DFT results

Crystal	Space group	Theory	Remark	Result
RuCu intermetallic	No. 166	DFT-PBEsol	-	density of states within about 0.2 eV of the Fermi level 1.119 states/eV per atom; mean Fermi velocity 4.001 10⁵ m/s
MnFePtNi intermetallic	No. 47	revPBE	not the ground state	density of states within about 0.2 eV of the Fermi level 1.155 states/eV per atom; spin polarisation near the Fermi level 7.34 %; largest spin moment on one atom 2.966 μB